With rev-vdW-DF2, we obtain for N$_2$ adsorbed on Rh(111) with a precoverage of 4.0 NH nm⁻² (in-plane cell area 1.01 nm²) a shortest bond from adsorbate N to surface Rh of 1.92 Å and a N-N bond length within the adsorbate of 1.12 Å.